First-principles data

| formula | symmetry | system | method | remark | result |
|---|---|---|---|---|---|
| Zn3HgS2Se2 | Amm2 | biaxial ε∥ = +2%, (010) plane | PBEsol | - | length of lattice vector a 4.053 Å; lattice parameter b 7.798 Å; lattice parameter c 11.50 Å; ρ 5.654 g/cm³; mean NN distance 2.405 Å; minimum first-shell distance around Se 2.463 Å |
| Ge3Si | C2/m | - | PBE | - | ΔEf 0.01 eV per atom |
| Al4Ga2PAs5 | P3m1 | - | MACE-MPA-0 (machine-learned potential) | - | ΔEf -0.46 eV per atom |
| Ti4In2CN | P-3m1 | - | PBE | - | calculated bandgap energy 0.00 eV |
| TaMoCo2 | Cmmm | - | LDA | - | volume per atom 12.7 Å³/atom |
| Ge2Ga2Te5 | P-3m1 | biaxial ε∥ = -2.4%, (0001) plane | rVV10 | - | avg. in-plane stress (+ = tension) -1.889 GPa |
| AlSc3LuN5 | R3m | - | PBE | - | ρ 5.977 g/cm³; mean NN distance 2.230 Å; length of lattice vector a 3.180 Å; mean Lu-site bond distance (CN = 6) 2.309 Å |
| HfSeTe | P3m1 | - | rSCAN | - | D(E) averaged from about 0.2 eV below to about 0.2 eV above EF 0.140 states/eV per atom |
| ZnMgO2 | P3m1 | ordered, space group P3m1, 17% unlike pairs | PBE | - | ΔEf -2.02 eV per atom |
| AlSc2BiO6 | R3 | - | LDA | - | hole eff. mass (directional harmonic avg.) 2.474 m_e |
| SnSiO4 | Pmn21 | - | HSE06 | - | calculated bandgap energy 3.88 eV |
| Mn2SeTe | P-6m2 | +1.6% biaxial strain in the (0001) plane | PBE | - | volume per atom 21.5 Å³/atom |
| Mg4Ag3Au | Im-3m | -0.75% biaxial strain in the (001) plane | r²SCAN | doubtful: the k-mesh, or the interpolation on it, may be too coarse | strain energy 0.874 meV/atom; avg. in-plane stress (+ = tension) -0.814 GPa |
| W2NbS6 | - | nanosheet | PBEsol | - | D(E) averaged from about 0.2 eV below to about 0.2 eV above EF 0.349 states/eV per atom |
| Cr3Er3Ge2As | P21/m | - | PBE | - | ΔEf -0.51 eV per atom |
| Al2FeLa3O9 | P4/mmm | - | PBE | doubtful | maximum local spin moment 1.946 Bohr magnetons |